Relaxed structures from a DFT study of a Ge dangling bond (backed by two O and one Ge) near the interface of GeO2 on Ge(001) (model 2)

They can include metastable forms and reference structures, such as a clean host or a free molecule. Learned potentials proposed many of the starting structures, and made any amorphous part.

A reaction's end (Ge124H4O64), relaxed in r2SCAN:
192
Lattice="11.3532 0 0 0 11.3532 0 -0.3471 0.6245 28.2975" pbc="T T T"
O 11.101 2.498 0.084
Ge 4.569 4.321 0.086
O 6.154 8.172 0.115
O 0.619 8.353 0.143
Ge 7.624 1.656 0.178
O 3.936 9.774 0.348
O 9.851 10.162 0.872
O 9.53 4.51 1.009
Ge 5.181 8.967 1.349
Ge 2.913 5.71 1.413
Ge 5.845 2.823 1.538
Ge 11.058 9.002 1.523
Ge 8.385 5.716 1.647
Ge 8.7 11.337 1.622
Ge 2.228 0.757 1.758
Ge 0.367 2.445 1.755
Ge 1.367 4.423 2.832
Ge 9.797 7.313 2.848
Ge 6.897 10.152 2.809
Ge 4.115 7.282 2.854
Ge 4.178 1.644 2.951
Ge 1.276 10.216 2.992
Ge 9.908 1.503 3.116
Ge 6.955 4.377 3.069
Ge 11.25 5.861 4.232
Ge 5.564 0.182 4.339
Ge 2.703 8.695 4.3
Ge 8.309 8.686 4.262
Ge 8.443 2.992 4.413
Ge 2.792 3.113 4.364
Ge 5.54 5.907 4.358
Ge 11.251 0.124 4.558
Ge 9.877 4.455 5.748
Ge 1.275 7.277 5.723
Ge 4.148 10.099 5.744
Ge 1.375 1.638 5.79
Ge 6.971 1.596 5.787
Ge 4.138 4.508 5.816
Ge 6.99 7.287 5.772
Ge 9.728 10.059 5.793
Ge 2.758 0.191 7.18
Ge 8.375 0.174 7.206
Ge -0.069 3.044 7.191
Ge 5.566 3.053 7.185
Ge 2.694 5.901 7.2
Ge 8.429 5.86 7.159
Ge 5.564 8.703 7.185
Ge 11.19 8.662 7.172
Ge 4.15 1.625 8.607
Ge 9.827 1.614 8.585
Ge 1.309 4.461 8.639
Ge 6.996 4.465 8.592
Ge 4.141 7.296 8.609
Ge 9.818 7.252 8.629
Ge 1.281 10.129 8.55
Ge 6.968 10.129 8.627
Ge 5.57 0.23 10.019
Ge 2.733 3.036 10.047
Ge 8.416 3.051 9.995
Ge 5.562 5.864 10.028
Ge 2.705 8.731 9.971
Ge 8.382 8.68 10.016
Ge -0.108 11.548 10.008
Ge -0.115 5.858 10.06
Ge 6.977 1.679 11.424
Ge 1.336 7.305 11.418
Ge 9.824 10.095 11.404
Ge 4.122 10.155 11.372
Ge 1.296 1.62 11.46
Ge 9.802 4.443 11.467
Ge 4.156 4.451 11.485
Ge 6.955 7.294 11.467
Ge 8.366 11.535 12.738
Ge -0.088 8.689 12.832
Ge 5.479 8.736 12.815
Ge 2.764 11.553 12.829
Ge -0.126 3.041 12.892
Ge 5.589 3.068 12.939
Ge 2.747 5.916 12.869
Ge 8.387 5.877 12.883
Ge 9.762 1.527 14.183
Ge 1.38 10.085 14.211
Ge 6.913 10.186 14.154
Ge 4.166 1.575 14.303
Ge 1.31 4.523 14.274
Ge 9.89 7.251 14.273
Ge 4.113 7.358 14.35
Ge 6.99 4.521 14.404
Ge 8.268 8.65 15.436
Ge -0.06 11.508 15.499
Ge 8.371 2.931 15.617
Ge 2.757 3.088 15.584
Ge -0.133 5.849 15.806
Ge 5.862 6.341 15.775
Ge 2.647 8.695 15.818
Ge 5.541 11.448 15.752
O 7.12 7.519 16.169
H 3.626 3.957 16.502
Ge 1.163 1.768 16.823
O 8.775 9.541 16.87
Ge 6.889 1.659 17.044
Ge 10.069 4 16.967
Ge 4.016 10.142 17.243
Ge 1.024 7.451 17.302
Ge 10.385 10.135 17.277
O 0.043 2.964 17.539
O 5.254 6.256 17.452
O 5.783 2.757 17.94
O -0.071 8.721 17.888
H 7.77 1.004 18.11
Ge 2.592 0.551 18.393
O 9.187 4.277 18.48
O 4.666 9.012 18.481
O 10.347 11.414 18.471
O 1.665 6.611 18.744
Ge 5.369 7.428 18.768
O 3.337 1.963 19.214
O 8.067 10.42 19.364
Ge 5.011 2.391 19.468
O 6.908 7.808 19.523
O 1.737 10.88 19.553
Ge 9.083 0.548 19.676
O 4.483 6.483 19.968
O 5.742 0.921 20.092
Ge 9.866 4.216 20.082
O 10.792 5.693 20.295
Ge 1.185 5.87 20.264
O 10.878 2.819 20.413
Ge 7.456 9.211 20.413
O 1.901 4.261 20.529
O 5.224 3.671 20.618
O 8.505 3.966 21.126
Ge 5.103 5.332 21.127
Ge 1.083 11.172 21.136
O 10.7 10.829 21.259
Ge 0.967 3.02 21.382
O 8.807 8.716 21.405
O 1.607 1.421 21.607
O 1.606 6.867 21.635
O 6.34 9.958 21.571
Ge 5.72 11.576 21.692
O 6.617 5.893 21.79
O 1.741 9.91 22.123
O 4.011 8.304 22.3
Ge 7.908 4.921 22.446
O 3.946 5.396 22.435
Ge 9.792 9.797 22.38
O 4.13 11.317 22.369
Ge 3.032 6.864 22.643
O 6.472 1.4 22.721
Ge 3.339 9.839 22.802
O 0.532 3.597 22.969
O 9.264 5.854 23.021
O 8.87 10.957 23.314
O 10.516 8.565 23.366
O 7.317 3.928 23.741
Ge 9.386 7.332 23.933
O 7.743 7.956 24.046
Ge 6.693 2.363 24.149
O 0.56 11.093 24.205
H 1.262 10.433 24.328
O 2.67 6.975 24.355
Ge 0.922 3.271 24.637
O 3.063 9.785 24.551
O 2.568 2.684 24.744
Ge 8.469 11.246 24.997
O 7.883 1.538 25.125
O 5.333 2.738 25.164
O 0.713 4.822 25.373
O 10.202 7.058 25.433
O 5.132 8.122 25.378
Ge 3.382 8.235 25.352
Ge 6.835 8.514 25.436
O -0.123 2.135 25.46
O 7.134 10.243 25.551
Ge 0.097 11.771 25.744
Ge 3.802 2.723 25.973
O 9.835 11.153 26.096
Ge 10.797 5.645 26.229
O 9.39 4.64 26.528
O 7.542 7.604 26.749
O 2.505 8.182 26.847
O 3.822 1.292 26.991
O 3.5 4.13 26.977
O 1.264 11.322 26.97
H 6.624 1.794 27.195
O 5.352 6.086 27.637
O 0.23 6.282 27.646
Ge 2.647 11.779 27.988
Ge 9.151 3.844 28.073
Ge 1.326 7.606 28.05
Ge 6.59 7.232 28.171

A reaction's end (Ge124H4O64), relaxed in HSE06:
192
Lattice="11.3532 0 0 0 11.3532 0 -0.3471 0.6245 28.2975" pbc="T T T"
O 11.107 2.495 0.118
Ge 4.583 4.323 0.103
Ge 7.638 1.664 0.199
O 6.187 8.173 0.166
O 0.628 8.334 0.175
O 3.969 9.801 0.377
O 9.844 10.151 0.9
O 9.535 4.513 1.03
Ge 2.916 5.709 1.413
Ge 5.195 8.972 1.373
Ge 11.06 9 1.536
Ge 5.856 2.826 1.555
Ge 8.703 11.334 1.637
Ge 8.395 5.721 1.658
Ge 2.24 0.759 1.784
Ge 0.378 2.441 1.781
Ge 1.374 4.425 2.841
Ge 6.899 10.156 2.828
Ge 4.113 7.284 2.86
Ge 9.802 7.317 2.863
Ge 4.189 1.651 2.969
Ge 1.276 10.215 3.004
Ge 9.911 1.5 3.132
Ge 6.962 4.386 3.081
Ge 11.256 5.862 4.24
Ge 2.703 8.695 4.308
Ge 8.312 8.69 4.273
Ge 5.568 0.186 4.354
Ge 8.446 2.994 4.421
Ge 2.798 3.117 4.373
Ge 5.539 5.912 4.364
Ge 11.255 0.122 4.572
Ge 1.277 7.276 5.731
Ge 4.15 10.098 5.749
Ge 1.381 1.64 5.793
Ge 6.975 1.598 5.796
Ge 4.143 4.512 5.824
Ge 9.883 4.455 5.752
Ge 6.992 7.287 5.777
Ge 9.729 10.057 5.803
Ge 2.761 0.19 7.182
Ge 8.378 0.174 7.211
Ge -0.065 3.043 7.192
Ge 5.567 3.053 7.19
Ge 2.696 5.901 7.205
Ge 8.432 5.859 7.16
Ge 5.567 8.703 7.187
Ge 11.192 8.659 7.176
Ge 1.282 10.128 8.549
Ge 4.151 1.624 8.607
Ge 9.83 1.614 8.584
Ge 1.311 4.459 8.64
Ge 6.998 4.464 8.592
Ge 9.819 7.249 8.63
Ge 4.144 7.295 8.608
Ge 6.969 10.128 8.629
Ge 5.57 0.228 10.018
Ge 2.733 3.032 10.045
Ge 8.417 3.049 9.992
Ge 5.564 5.862 10.024
Ge 2.706 8.729 9.966
Ge 8.382 8.676 10.015
Ge -0.109 11.546 10.004
Ge -0.114 5.853 10.059
Ge 6.977 1.677 11.42
Ge 1.34 7.301 11.41
Ge 9.823 10.093 11.398
Ge 4.122 10.15 11.366
Ge 1.292 1.616 11.453
Ge 4.158 4.448 11.477
Ge 9.801 4.439 11.463
Ge 6.953 7.29 11.464
Ge 8.364 11.53 12.731
Ge -0.087 8.685 12.818
Ge 5.477 8.731 12.809
Ge 2.758 11.546 12.816
Ge -0.127 3.037 12.885
Ge 5.587 3.064 12.93
Ge 2.75 5.912 12.86
Ge 8.385 5.87 12.876
Ge 6.908 10.182 14.147
Ge 9.76 1.523 14.175
Ge 1.378 10.077 14.198
Ge 4.156 1.572 14.282
Ge 1.31 4.519 14.26
Ge 9.89 7.249 14.254
Ge 4.114 7.351 14.342
Ge 6.985 4.513 14.396
Ge 8.269 8.642 15.42
Ge -0.065 11.497 15.486
Ge 8.369 2.925 15.61
Ge 2.752 3.081 15.571
Ge 5.523 11.45 15.726
Ge -0.134 5.844 15.783
Ge 5.867 6.332 15.762
Ge 2.64 8.683 15.804
O 7.144 7.486 16.129
H 3.626 3.943 16.492
Ge 1.156 1.76 16.805
O 8.784 9.525 16.849
Ge 6.878 1.646 17.025
Ge 10.072 4 16.95
Ge 4.006 10.139 17.218
Ge 1.018 7.438 17.288
Ge 10.383 10.121 17.263
O 5.276 6.261 17.438
O 0.035 2.952 17.51
O 5.8 2.745 17.941
O -0.069 8.711 17.855
H 7.733 0.918 18.054
Ge 2.585 0.541 18.373
O 4.677 9.005 18.431
O 9.209 4.321 18.457
O 10.347 11.389 18.458
O 1.632 6.596 18.734
Ge 5.376 7.432 18.75
O 3.347 1.948 19.168
O 8.059 10.438 19.363
Ge 5.005 2.392 19.453
O 6.901 7.827 19.514
O 1.738 10.882 19.542
Ge 9.103 0.545 19.67
O 4.494 6.493 19.947
O 5.731 0.944 20.114
Ge 9.843 4.251 20.07
O 10.773 5.714 20.311
Ge 1.16 5.882 20.266
O 10.84 2.856 20.422
Ge 7.449 9.226 20.401
O 1.856 4.273 20.543
O 5.186 3.687 20.584
O 8.468 4.003 21.087
Ge 5.082 5.336 21.109
Ge 1.076 11.171 21.117
O 10.701 10.824 21.264
Ge 0.931 3.026 21.382
O 8.792 8.74 21.398
O 6.331 9.97 21.548
O 1.575 1.428 21.561
O 1.603 6.881 21.624
Ge 5.711 11.58 21.697
O 6.581 5.875 21.805
O 1.74 9.931 22.116
O 3.989 8.311 22.303
Ge 7.883 4.916 22.437
O 3.92 5.407 22.405
Ge 9.791 9.791 22.378
O 4.128 11.311 22.373
Ge 3.019 6.872 22.637
O 6.469 1.369 22.749
Ge 3.326 9.844 22.799
O 0.516 3.555 22.983
O 9.23 5.852 23.009
O 10.494 8.543 23.347
O 8.902 10.947 23.34
O 7.326 3.901 23.723
Ge 9.368 7.32 23.922
O 7.732 7.943 24.056
Ge 6.697 2.35 24.157
O 0.605 11.065 24.271
O 2.686 6.977 24.35
H 1.346 10.456 24.408
O 3.06 9.776 24.544
Ge 0.928 3.266 24.646
O 2.582 2.718 24.754
Ge 8.483 11.244 25.011
O 7.882 1.525 25.13
O 5.338 2.725 25.166
O 0.695 4.818 25.361
O 10.176 7.033 25.418
O 5.129 8.149 25.397
Ge 3.383 8.235 25.352
Ge 6.835 8.512 25.441
O -0.084 2.124 25.487
O 7.16 10.23 25.553
Ge 0.113 11.765 25.781
Ge 3.813 2.732 25.978
O 9.845 11.164 26.106
Ge 10.793 5.642 26.224
O 9.405 4.634 26.561
O 7.532 7.61 26.756
O 2.502 8.181 26.841
O 3.804 1.304 26.993
O 3.537 4.131 26.99
O 1.26 11.339 27.029
H 6.643 1.812 27.21
O 0.238 6.293 27.621
O 5.361 6.098 27.678
Ge 1.33 7.603 28.045
Ge 2.664 11.786 28.013
Ge 9.17 3.847 28.105
Ge 6.604 7.238 28.186
